First-principles data

Formula & Space group & System & Theory & Remark & Result & expt. \\
\hline
orthorhombic Lu-Co-Ga compound Lu2Co3Ga9 & Cmcm & - & r²SCAN & - & rigidity modulus 77 GPa; elastic modulus 191 GPa & - \\
Cd5OS4 & I-4m2 & - & AMSET without the carriers' screening of phonons (r2SCAN's bands fitted to HSE06's, with spin-orbit coupling) & - & hole mobility at 600 K (AMSET) 4 cm2/V·s; maximum p-type power factor at 600 K from AMSET 7.6 μW/(cm K²); p-type Seebeck coefficient S (10¹⁹ cm⁻³, 600 K, AMSET) 497 uV/K; p-type zT_max at 600 K for an assumed κ_lat 0.35; AMSET-calculated p-type mobility at 600 K along the axis with the second-highest mobility 5 cm2/V·s; intrinsic hole–polar-phonon scattering rate at 600 K 287.0 per ps & - \\
KB3S5 & P1 & - & an independent-particle absorption spectrum (r2SCAN+rVV10, shifted to HSE06's gap) & - & absorption onset (α = 1 μm⁻¹) 3.60 eV; static birefringence Δn (IPA) 0.309; variation of the optical absorption onset with polarisation 0.27 eV; long-wavelength refractive index (IPA) 2.11; high-frequency dielectric constant ε∞ in the independent-particle approximation 4.45; theoretical energy of the absorption threshold above the fundamental gap 0.02 eV & - \\
triclinic RbCrTiV2O8 & P-1 & - & r2SCAN+U & - & average volume per atom 11.5 Å³/atom & - \\
tetragonal Tc2GaAlSi2 (technetium gallium aluminum silicide) & P4mm & (103) surface plane & r²SCAN & may be polar & surface energy 2.26 J/m^2 & - \\
tetragonal Gd2Be3W2O12 (gadolinium beryllium tungsten oxide) & I4_1/acd & - & r²SCAN & - & bulk modulus B 165 GPa & - \\
monoclinic ordered Hg0.375Zn0.625Se & Pm & - & r²SCAN & - & ρ_calc 6.46 g/cm^3; E_hull (compound itself excluded from the hull) 18 meV atom⁻¹; crystal binding energy relative to isolated atoms 2.42 eV atom⁻¹ & - \\
triclinic In2GaAlSiTe4 & P1 & - & r2SCAN+rVV10 & - & theoretical bandgap energy 1.57 eV & - \\
Sc2NS & P63/mmc & - & r²SCAN & - & ρ_calc 3.93 g/cm^3; E_hull (compound itself excluded from the hull) 36 meV atom⁻¹; crystal binding energy relative to isolated atoms 6.07 eV atom⁻¹; N(EF) 0.42 per eV per atom & - \\
VO2 & I4/m & (100) surface & r²SCAN & - & surface energy 0.50 J/m^2 & - \\
hexagonal Na6BeO4 (sodium beryllium oxide) & P6_3mc & - & r²SCAN & - & high-frequency dielectric constant ε∞ (r2SCAN) 2.83 & - \\
Fe3Sb & Pmmn & - & r²SCAN & - & rigidity modulus 27 GPa; elastic modulus 67 GPa & - \\
rhombohedral Sc2HfB4N(01-18) surface & R-3m & - & r²SCAN & - & workfunction 3.59 eV & - \\
tetragonal Lu-Hf-Pt-Sn compound Lu3HfPt4Sn4 & I-42m & - & r2SCAN, from the elastic constants & - & compressional wave speed in the polycrystal 3.88 km/s; polycrystalline transverse sound velocity 1.95 km/s; Debye temperature θD calculated from elastic constants 230 K & - \\
γ-lithium beryllium silicate(110) surface & - & - & r²SCAN & - & surface energy 0.69 J/m^2 & - \\
rhombohedral AgGe2SbTe4(01-15) surface & R3m & - & r2SCAN+rVV10 & perhaps lowered by a distortion & surface energy 0.44 J/m^2 & - \\
tetragonal Mg2OsO6 (magnesium osmium oxide) & P4_2/mnm & temperature: 300, grain: 50 & Boltzmann equation in PET-MAD, on a structure that the potential relaxed and DFT didn't & - & relative coherence contribution to the lattice thermal conductivity at room temperature (BTE, machine-learned potential) 4.89 %; four-phonon scattering fraction for heat-carrying phonons at room temperature (BTE, MLIP) 3.6 %; MFP below which phonons contribute 50% of κ_lat at room temperature (ML potential, BTE) 44.0 nm; MLIP lattice thermal conductivity in the a direction at room temperature from the phonon BTE 11.38 W/m·K; lattice thermal conductivity along the b axis at room temperature from the Boltzmann transport equation with a machine-learning potential 11.38 W/m·K; MLIP-based BTE lattice thermal conductivity along c at room temperature 9.13 W/m·K & - \\
tetragonal MgTi2O4 (magnesium titanium oxide) & P4_1 & gap: own, wavelength: 589, thickness: 30 & r2SCAN+U with independent particles and r2SCAN+U's gap & - & variation of the optical absorption onset with polarisation 0.06 eV; α(589 nm) 22.16 per μm; maximum theoretical power conversion efficiency (PCE) of a solar absorber layer 30 nm thick 12.8 %; high-frequency dielectric constant ε∞ in the independent-particle approximation 5.29 & - \\
trigonal Mg2GaTi9N12 (magnesium gallium titanium nitride) & P-3m1 & - & r²SCAN & - & formation energy from the elements -1.66 eV atom⁻¹ & - \\
triclinic Sm7Ir3O18 (samarium iridium oxide) & P-1 & - & HSE & 4f levels left out & theoretical min. direct gap 0.25 eV & - \\
ZnBeS2 & R3m & (01-18) surface & r2SCAN+rVV10 & - & surface energy 0.71 J/m^2 & - \\
GeSi & Pnma & - & r2SCAN+rVV10 & - & theoretical bandgap energy 0.45 eV & Si0.5Ge0.5 (alloy, amorphous): optical gap 1.43 eV (film, hydrogenated a-Si,Ge:H, about 50 at.% Ge, magnetron sputtered, Tauc plot) \\
hexagonal Ge4W3N9 & P-6m2 & - & r²SCAN & - & bulk modulus B 109 GPa & - \\
orthorhombic GeAs2 (germanium diarsenide) & Pnma & - & r2SCAN+rVV10 & - & average volume per atom 23.8 Å³/atom & - \\